At the DFT (r2SCAN) level, KRbInLiCl6 [F-43m] shows a formation enthalpy of -1.9 eV/atom. According to PET-OMat-S (machine-learned potential), monoclinic copper lead zirconium sulfide Cu2PbZrS4 [Pm, #6] has a formation enthalpy of -0.7 eV/atom. According to DFT (PBE), monoclinic MnFeCoNi intermetallic [P2/m, #10] (-1.5% biaxial strain in the (001) plane) has a mean atomic volume of 11 Å³ per atom. At the DFT (r2SCAN) level, LaPd2Ge2 [I4/mmm] shows a mean atomic volume of 19 Å³ per atom.